Calculated properties

HSE predicts that Sr₃MgN (space group Pm-3m, no. 221) has a Poisson's ratio (Hill average) of 0.240, a longitudinal speed of sound in a polycrystal of 4.410 km/s, a transverse speed of sound in a polycrystal of 2.580 km/s and an elastic Debye temperature of 271.7 K.
r²SCAN gives Na₂LiAgBe₄Sb₄ (space group C2/m, no. 12) a Poisson's ratio (Hill average) of 0.255, a longitudinal speed of sound in a polycrystal of 4.003 km/s, a transverse speed of sound in a polycrystal of 2.297 km/s and an elastic Debye temperature of 274.4 K.
HSE predicts that CaInF₆ (space group Fm-3m, no. 225) has a Poisson's ratio (Hill average) of 0.408.
GGA-PBEsol gives ScMoB2 (space group Amm2) a Poisson's ratio (Hill average) of 0.181, a longitudinal speed of sound in a polycrystal of 8.533 km/s, a transverse speed of sound in a polycrystal of 5.324 km/s and an elastic Debye temperature of 781.4 K.
HSE predicts that CsVP₂ (space group Fd-3m, no. 227) has a Poisson's ratio (Hill average) of 0.449.
HSE predicts that CdLaAuGa (space group F-43m, no. 216) has a Poisson's ratio (Hill average) of 0.364, a longitudinal speed of sound in a polycrystal of 3.229 km/s, a transverse speed of sound in a polycrystal of 1.493 km/s and an elastic Debye temperature of 176.4 K.
HSE predicts that CuHf₃N₄ (space group Pm-3m, no. 221) has a Poisson's ratio (Hill average) of 0.260, a longitudinal speed of sound in a polycrystal of 6.204 km/s, a transverse speed of sound in a polycrystal of 3.535 km/s and an elastic Debye temperature of 522.4 K.
GGA-PBEsol gives NbMo (space group Imma, no. 74) a Poisson's ratio (Hill average) of 0.333, a longitudinal speed of sound in a polycrystal of 6.006 km/s, a transverse speed of sound in a polycrystal of 3.003 km/s and an elastic Debye temperature of 395.4 K. In the lab, Nb0.5Mo0.5 (alloy, bcc, Im-3m) shows a Debye temperature of 380 K (calorimetric).
GGA-PBEsol gives V₂CrW₃Pt₆ (space group C2/m, no. 12) (remark: not the ground state) a Poisson's ratio (Hill average) of 0.268, a longitudinal speed of sound in a polycrystal of 5.260 km/s, a transverse speed of sound in a polycrystal of 2.960 km/s and an elastic Debye temperature of 402.9 K.
GGA-PBEsol gives MgCu₄Tl (space group F-43m, no. 216) a Poisson's ratio (Hill average) of 0.371, a longitudinal speed of sound in a polycrystal of 4.012 km/s, a transverse speed of sound in a polycrystal of 1.818 km/s and an elastic Debye temperature of 251.2 K.
HSE predicts that NbAgCu₄ (space group F-43m, no. 216) has a Poisson's ratio (Hill average) of 0.301, a longitudinal speed of sound in a polycrystal of 5.093 km/s, a transverse speed of sound in a polycrystal of 2.718 km/s and an elastic Debye temperature of 379.0 K.
GGA-PBEsol predicts that HfRu2Ge (space group Fm-3m) has a Poisson's ratio (Hill average) of 0.303, a longitudinal speed of sound in a polycrystal of 5.475 km/s, a transverse speed of sound in a polycrystal of 2.911 km/s and an elastic Debye temperature of 394.7 K.